Calculations on TiCsTe2 (C2/c, monoclinic) with HSE06 yield a shortest distance between two atoms of 2.666 Å.

Calculations on Ca2C3 (Pnnm) with r2SCAN yield a mean electron mass of 0.71 m_e.

With PBEsol, we obtain for an oxygen substitutional on carbon (O(C)) (next to 4 Hf and 2 Nb) in NbHf3C4 (Cmmm, orthorhombic) (1 in 16) a density of states within about 0.4 eV of the Fermi level of 0.251 states/eV per atom.

With PBEsol, we obtain for the (11-20) surface of BaRhAg2In4 (R-3m) (11.5 Å film) (remark: doubtful) a density of states within about 0.2 eV of the Fermi level of 0.436 states/eV per atom.

With PBEsol, we obtain for the neutral boron interstitial (B(i)) in Co5Nb (F-43m, cubic) (24-atom cell) a largest shift of a host atom of 0.570 Å.

With mBEEF, we obtain for neutral interstitial lead (Pb(i)) in OsPbBaO6 (P312, trigonal) (27-atom cell, from the pure elements) a defect formation energy of 0.1 eV.

Calculations on Sb substituting for S (site 2 of 4) in Ag2ZnSiS4 (Pc) (1 in 16) with SOGGA (remark: doubtful: it includes the strain energy of another functional's geometry) yield a substitution energy of 2.4 eV.

With PET-OMat-S (machine-learned potential), we obtain for the (001) surface of Rb2ZrCl2I4 (C2/m) (19.2 Å film) a surface energy of 0.0 J/m2.

Calculations on a silicon substitutional on silver (Si(Ag)) in AgTi2 (I4/mmm, tetragonal) (1 in 9) with BLYP yield a density of states within about 0.4 eV of the Fermi level of 0.953 states/eV per atom.

With PBEsol, we obtain for a neutral barium vacancy (Vac(Ba)) in VBaO2H (P4/mmm, tetragonal) (30-atom cell) a density of states within about 0.4 eV of the Fermi level of 0.382 states/eV per atom, a spin polarisation near the Fermi level of 61.64 %, a net spin moment of the cell of 9.668 μB and a largest spin moment on one atom of 1.297 μB.

Calculations on the Co2LaAs2(1 0 1) surface (I4/mmm, tetragonal) (11.2 Å film) with WC yield a density of states within about 0.2 eV of the Fermi level of 0.631 states/eV per atom, a spin polarisation near the Fermi level of 6.66 % and a largest spin moment on one atom of 0.769 μB.

Calculations on InZn11Ru2 (C2, monoclinic) (far pair) with r2SCAN yield a shortest distance between the two In atoms of 4.508 Å.